DFT results

1. wurtzite CSi(11-20) surface, slab thickness 9.2 Å, H-passivated: PBE+D3 (remark: doubtful: it includes the strain energy of another functional's geometry) surface formation energy with respect to the bulk and H2 molecules 0.126 J/m2